DFT results

1T-PtSe2 was studied in LDA (VWN), where its mean density of states in a window of roughly ±0.2 eV centred on EF equals 0.252 states/eV per atom and its average vF equals 4.858 10⁵ m/s.
The (110) surface of tetragonal CoNi4Al5 intermetallic (space group #83) (film 4.6 angstroms in thickness) was studied in DFT-PBE, where its mean density of states in a window of roughly ±0.2 eV centred on EF equals 0.646 states/eV per atom, its DOS spin polarization near EF equals 2.66 % and its maximum spin magnetic moment on a single atom equals 0.181 μB.